Calculated properties

Task: estimate the DFT (r2SCAN) result for the Al vacancy on Al-terminated D023 Al3Zr(112) (most stable termination, unreconstructed) (remark: this method missed its lab check on pure metals' adatoms; may include the magnetism of the slab's underside).
Answer: migration barrier (along [-110]) 0.57 eV and activation energy of diffusion, formation plus migration (along [-110], stoichiometric crystal at 300 °C) 1.83 eV

Q: What does hybrid DFT (HSE06) give for Al-doped monoclinic Hf₀.₅Zr₀.₅O₂ (P21/c) with Al on 6.25% of cation sites and charge-compensating vacancies on 1.56% of O sites (relaxed lattice parameters and positions (zero stress), one Hf₁₅Zr₁₅Al₂O₆₃ SQS, no configurational averaging) (remark: not checked against measurements)?
A: The shortest edge of the pseudocubic cell is 5.133 Å, the middle edge of the pseudocubic cell is 5.149 Å and the longest edge of the pseudocubic cell is 5.309 Å.

Task: estimate the transition-state theory on optB88-vdW//r²SCAN+rVV10 result for Mo(CO)6 adsorbed on a full inhibitor layer of butylamine (bound by BuNH2 → C4H11N*; 1.7 per nm²), less one molecule per cell, on NH₂/NH-terminated amorphous Si₃N₄ (4.3 NH₂/nm², 4.3 NH/nm²) (A = 1.16 nm², P = 10 Pa) (remark: not checked against measurements; one patch of a glass that a learned potential made; the slab has a lower form; with estimated vibrations).
Answer: log10 of the equilibrium fractional coverage by the intact molecule, ignoring reactions (250 °C) -6.0

Q: What does r²SCAN with half a core hole give for an O atom (neighbours Ga at 1.87 Å (which has 5 O), Zn at 1.94 Å (4 O), In at 2.19 Å (6 O)) in amorphous In-Ga-Zn-O (In:Ga:Zn = 2:2:1) (sample 4, generated by quenching, no defect introduced, smeared by 1 eV, energy axis anchored to the peak position measured for ZnO) (remark: such values missed their lab check; a learned potential made the glass)?
A: The onset of the O K-edge absorption (where the cross-section reaches 0.25 Mb) is 531.37 eV, the centroid of the O K-edge absorption (over 528 to 548 eV) is 538.60 eV, the peak energy of the O K-edge absorption (1st of 2 peaks) is 535.3 eV and the peak energy of the O K-edge absorption (2nd of 2 peaks) is 538.8 eV.

Q: What does HSE06 + one-dimensional multiphonon theory give for Be(Hf) in monoclinic hafnium dioxide (spin-polarized, total moment 1 μB at charge state -1 and 0 μB at charge state -2) (remark: it has rearranged away from the named sites; one charge is never the lowest (negative U); the host also self-traps holes; from an extrapolated curve; near or past the s-wave limit, so it only shows fast capture; such values missed their lab check badly, and real capture can be far faster)?
A: The direct multiphonon capture cross-section at 300 K (hole capture at charge -2) is 4.3e-13 cm², the direct multiphonon capture cross-section at 150 K (hole capture at charge -2) is 9.6e-13 cm², the direct multiphonon capture cross-section at 450 K (hole capture at charge -2) is 2.5e-13 cm², the direct multiphonon capture coefficient at 300 K (hole capture at charge -2) is 2.8e-06 cm³/s and the activation energy of the capture cross-section near 300 K (hole capture at charge -2) is -0.03 eV.

Task: estimate the DFT-PBEsol result for TiSi2 [Fddd] (C54 structure, axes b < a < c, in shear on (001) along [010], other stresses relaxed).
Answer: true shear stress (at 1.4% shear strain) 1.62 GPa, true shear stress (at 3.5% shear strain) 3.99 GPa, true shear stress (at 7% shear strain) 7.78 GPa, true shear stress (at 10.5% shear strain) 11.4 GPa, true shear stress (at 14% shear strain) 14.8 GPa and true shear stress (at 17.5% shear strain) 17.9 GPa

Task: estimate the HSE06-D3(BJ)//r²SCAN+rVV10 result for the reaction O-H* + SiCl4 → O-SiCl3* + HCl (first ligand exchange) on OH-terminated amorphous SiO₂ (4.1 OH/nm²) (surface supercell of 1.45 nm²) (remark: r2SCAN+rVV10 missed its lab check on barriers; one patch of a glass that a learned potential made).
Answer: activation barrier (from the adsorbed state) 1.28 eV, transition-state energy (relative to the separated reactants) 0.51 eV, reverse barrier (from the adsorbed products) 1.22 eV and overall barrier (largest rise from any state to a later one, desorption included) 1.28 eV

Q: What does transition-state theory on optB88-vdW//r²SCAN+rVV10 give for the reaction O-H* + TiCl4 → O-TiCl3* + HCl on amorphous Al2O3 with 7.2 OH per nm² (1.11 nm² cell, gas at 10 Pa) (remark: r2SCAN+rVV10 missed its lab check on sticking probabilities; one patch of a glass that a learned potential made; other bonds change too; the slab has a lower form; with estimated vibrations)?
A: The log10 of the net rate per site in s⁻¹, ignoring competing reactions (150 °C) is 4.2, the log10 of the net rate per site in s⁻¹, ignoring competing reactions (250 °C) is 4.2, the log10 of the net rate per site in s⁻¹, ignoring competing reactions (350 °C) is 4.1 and the log10 of the net rate per site in s⁻¹, ignoring competing reactions (450 °C) is 3.9.

Q: What does hybrid DFT (HSE06) give for an O-O dimer formed by self-trapped holes (peroxide, defect charge +2) in a-InGaZnO₄ prepared at a cooling rate of 3 K/ps (VBM-site average, E_F = E_CBM, vs. defect-free film) (remark: a learned potential made the glass; not checked against measurements, and a related check on crystals missed)?
A: The formation energy (charge +2) is 3.28 eV.

Task: estimate the DFT (r2SCAN) result for Zr₅NiSb₃ (zirconium nickel antimonide) [P6₃/mcm, hexagonal] (DFT-r2SCAN optimised crystal structure).
Answer: ballistic conductance per area (across the (0001) plane) 0.623 ×10¹⁵ S/m², ballistic conductance per area (across the (10-10) plane) 0.269 ×10¹⁵ S/m², ballistic conductance per area (across the (11-20) plane) 0.270 ×10¹⁵ S/m² and ballistic conductance per area (across the (10-11) plane) 0.528 ×10¹⁵ S/m²

Task: estimate the ωB97M-V/C-PCM//B3LYP-D4 result for the aqueous cleavage of the Si-O bond of SiF3-OB(OH)3⁻ (a cluster model of borosilicate glass) by H3PO4 (3 further explicit waters, etchant at 1 mol/L, associative path) (remark: this method missed its lab check).
Answer: Gibbs energy of the reactant complex relative to the separated reactants (25 °C) -12.1 kJ/mol, Gibbs energy of the first transition state relative to the separated reactants (Si-O forms, 25 °C) 6.7 kJ/mol, Gibbs energy of the first intermediate relative to the separated reactants (adduct, 25 °C) -6.1 kJ/mol, Gibbs energy of the second transition state relative to the separated reactants (H transfer, 25 °C) 26.7 kJ/mol, Gibbs energy of the second intermediate relative to the separated reactants (adduct, 25 °C) 6.6 kJ/mol and Gibbs energy of the third transition state relative to the separated reactants (Si-O forms, 25 °C) 2.0 kJ/mol

Q: What does r²SCAN+rVV10 give for polar orthorhombic (Pca21) Hf0.5Zr0.5O2 with Sm on 6.25% of the cation sites and compensating vacancies on 1.56% of the O sites (stress-free, one quasi-random Hf15Zr15Sm2O63 cell, uniform polarization reversal through the tetragonal structure) (remark: the tetragonal structure is distorted)?
A: The mean travel of the anions relative to the cations is 0.533 Å and the effective charge of an anion over its travel is -1.96 e.

Q: What does RPBE//rev-vdW-DF2 give for CH₃C(O)CHC(CH₂)O adsorbed on Si-terminated MnP-type RhSi(011) (axes b < a < c) (remark: the same calculation in rev-vdW-DF2 missed its lab check)?
A: The formation energy (against CH4(g), H2O(g) and H2(g)) is 5.96 eV.

Task: estimate the r²SCAN+rVV10 result for wurtzite-structure GaN containing 8.33 at.% zinc and 8.33 at.% silicon relative to total cations (cell and ions relaxed to zero stress, one Ga₄₀Zn₄Si₄N₄₈ SQS cell, single ferroelectric domain) (remark: not checked against measurements).
Answer: piezoelectric constant e33 0.74 C/m², piezoelectric constant e31 -0.45 C/m², piezoelectric constant e15 -0.30 C/m² and piezoelectric constant e31,f of a clamped film -0.63 C/m²

Q: What does scalar-relativistic MP2 give for a neutral C atom interacting with a neutral W atom in vacuum (lowest electronic state found, head-on collision, vs. center-of-mass energy) (remark: not checked against measurements; lacks spin-orbit coupling, which matters here)?
A: The distance of closest approach (at 1 eV) is 1.316 Å, the distance of closest approach (at 3 eV) is 1.279 Å, the distance of closest approach (at 10 eV) is 1.186 Å, the distance of closest approach (at 30 eV) is 1.039 Å and the distance of closest approach (at 100 eV) is 0.836 Å.

Task: estimate the ωB97M-V/SMD//B3LYP-D4 with no outer waters and a literature proton hydration energy result for the aqueous-phase deprotonation [In(C₃H₄N₂)(H₂O)₅]³⁺ → [In(C₃H₄N₂)(OH)(H₂O)₄]²⁺ + H⁺ (ligand, in any protonation state: pyrazole) (remark: this method missed its lab check; the method's mean absolute error on like measurements is 4.1 log units; a structure keeps a stray imaginary mode).
Answer: pKa at 25 °C -2.6 and standard Gibbs energy of reaction at 25 °C -14.9 kJ/mol